PBEsol on HSE06 geometries predicts that As on Ga's site next to O on As's site in zinc-blende GaAs in F-43m (charge 0, spin 1/2, about C3v symmetry, nucleus: Ga with 4 As at 2.45 to 2.46 Å, 11.96 Å from the atom with the most spin, mean of 3 alike) (remark: this charge is never the stable one; the cell is far too small for this state) has a Voronoi spin population of the atom of 0.007 electrons.
DFT-HSE06 predicts that the P–P complex (P_{Si}–P_{Ge}) in zinc-blende Si0.5Ge0.5 (an ordered alloy, charge +1, spin 1/2, about C3v symmetry, nucleus: P with 3 Ge at 2.38 Å and 1 P at 2.68 Å, part of the defect and with the most spin) has a Voronoi spin population of the atom of 0.308 electrons, a s-orbital spin population in the atom's PAW sphere of 0.054 electrons, a Np↑ − Np↓ in the atom's PAW sphere of 0.153 electrons and a Nd↑ − Nd↓ in the atom's PAW sphere of 0.001 electrons.
PBEsol on HSE06 geometries gives the vacancy–S complex (V_{P}–S_{P}) in InP (charge +1, spin 1/2, about C1 symmetry, nucleus: In with 3 P at 2.56 to 2.60 Å and 1 In at 3.22 Å, with the most spin) (remark: this charge is never the stable one) a Voronoi spin population of the atom of 0.231 electrons.
PBEsol on HSE06 geometries predicts that the Fe–Al complex (Fe_{Ga}–Al_{Ga}) in GaN (charge 0, spin 5/2, about C1 symmetry, nucleus: Fe with 4 N at 1.96 to 1.97 Å, part of the defect and with the most spin) has a Voronoi spin population of the atom of 3.830 electrons.
PBEsol on HSE06 geometries gives the Si–Hf complex (Si_{Al}–Hf_{Al}) in theta-Al2O3 (charge -1, spin 1/2, on the Al site with 4 O at a mean 1.77 Å and the Al site with 6 O at a mean 1.93 Å, about Cs symmetry, nucleus: Si with 4 O at 1.68 to 2.11 Å, part of the defect, 2.63 Å from the atom with the most spin) a Voronoi spin population of the atom of 0.018 electrons.
r²SCAN on HSE06 geometries gives Zr-site Y in zircon (ZrSiO4) (charge 0, spin 1/2, about C1 symmetry, nucleus: Y with 8 O at 2.22 to 2.39 Å, part of the defect, 4.83 Å from the atom with the most spin) (remark: the defect's images may have set the spin's place) a Voronoi spin population of the atom of 0.002 electrons.
DFT-HSE06 predicts that Ga-site Au in β-Ga2O3 (charge -1, spin 1/2, on the Ga site with 6 O at a mean 2.00 Å, about C1 symmetry, nucleus: Au with 5 O at 2.09 to 2.42 Å, part of the defect and with the most spin) has a Voronoi spin population of the atom of 0.584 electrons, a s-orbital spin population in the atom's PAW sphere of -0.014 electrons, a Np↑ − Np↓ in the atom's PAW sphere of -0.006 electrons and a Nd↑ − Nd↓ in the atom's PAW sphere of 0.602 electrons.
DFT-HSE06 gives the Ta–Mg complex (Ta_{Hf}–Mg_{Hf}) in monoclinic HfO2 in P2_1/c, no. 14 (charge -2, spin 1/2, about C1 symmetry, nucleus: Ta with 7 O at 1.98 to 2.25 Å, part of the defect and with the most spin) a Voronoi spin population of the atom of 0.672 electrons, a s-orbital spin population in the atom's PAW sphere of 0.084 electrons, a Np↑ − Np↓ in the atom's PAW sphere of 0.001 electrons, a Nd↑ − Nd↓ in the atom's PAW sphere of 0.666 electrons and a f-electron spin density integrated over the atomic PAW sphere of 0.001 electrons.